DFT results

Formula, Symmetry, Functional, Remark, Result
Bi2Ho6Mn, #189, r²SCAN+rVV10, -, net moment of the non-4f electrons 1.1 μB per formula unit; non-4f contribution to the magnetisation 0.051 T; percent spin polarization at the Fermi level excluding 4f moments -5
BCo4Nd, #191, r²SCAN, -, net moment of the non-4f electrons 4.4 μB per formula unit; non-4f contribution to the magnetisation 0.67 T; percent spin polarization at the Fermi level excluding 4f moments -31
hcp samarium, #194, r²SCAN, -, net moment of the non-4f electrons 0.00 μB per formula unit
AsCoNdO, #129, r²SCAN, -, net moment of the non-4f electrons 0.58 μB per formula unit; non-4f contribution to the magnetisation 0.10 T; percent spin polarization at the Fermi level excluding 4f moments 35
CrB-type GaPr, -, r²SCAN, -, net moment of the non-4f electrons 0.26 μB per formula unit; non-4f contribution to the magnetisation 0.056 T; percent spin polarization at the Fermi level excluding 4f moments 42
Co2Mg3Nd4, #10, r²SCAN, -, net moment of the non-4f electrons 0.00 μB per formula unit
Fe13Pr6Zn, #140, r²SCAN, -, net moment of the non-4f electrons 0.00 μB per formula unit
Sm3Co2Ge4, C2/m, r²SCAN, -, net moment of the non-4f electrons 0.00 μB per formula unit
Ba2Cu3O6Tm, #123, r²SCAN, -, net moment of the non-4f electrons 0.00 μB per formula unit
NaO6Pr2Ru, #14, r²SCAN, -, net moment of the non-4f electrons 0.00 μB per formula unit
I12NiTb7, #148, r²SCAN+rVV10, -, net moment of the non-4f electrons 0.00 μB per formula unit
Nd2NiO4, #64, r²SCAN+U, -, net moment of the non-4f electrons 0.00 μB per formula unit
ErMnNi4, #216, r²SCAN, -, net moment of the non-4f electrons 5.62 μB per formula unit; non-4f contribution to the magnetisation 0.82 T; percent spin polarization at the Fermi level excluding 4f moments -72
HoMn2O5, #55, r²SCAN+U, -, net moment of the non-4f electrons 0.00 μB per formula unit
BaNd2CuO5, P4/mbm, r²SCAN, -, net moment of the non-4f electrons 1 μB per formula unit; non-4f contribution to the magnetisation 0.089 T
O12Sm6Tc, #148, r²SCAN, -, net moment of the non-4f electrons 1 μB per formula unit; non-4f contribution to the magnetisation 0.042 T
K3S6SmU2, #12, r²SCAN+rVV10, 4f levels left out, net moment of the non-4f electrons 6 μB per formula unit; non-4f contribution to the magnetisation 0.22 T; percent spin polarization at the Fermi level excluding 4f moments 100
neodymium ruthenate, #227, r²SCAN, -, net moment of the non-4f electrons 0.00 μB per formula unit
K2Dy2USe6, C2/m, r²SCAN+rVV10, -, net moment of the non-4f electrons 0.00 μB per formula unit
PmBi2PuO8, C2/m, r²SCAN, -, net moment of the non-4f electrons 0.00 μB per formula unit
Co6Sm3Sn5, #71, r²SCAN, -, net moment of the non-4f electrons 0.00 μB per formula unit
O6Sr2TmW, #12, r²SCAN+U, -, net moment of the non-4f electrons 0.00 μB per formula unit
As7Cu9Mn3Pr2, #174, r²SCAN, -, net moment of the non-4f electrons 4.84 μB per formula unit; non-4f contribution to the magnetisation 0.17 T; percent spin polarization at the Fermi level excluding 4f moments -6
Ge2NiTb3, #62, r²SCAN, -, net moment of the non-4f electrons 0.89 μB per formula unit; non-4f contribution to the magnetisation 0.077 T; percent spin polarization at the Fermi level excluding 4f moments 21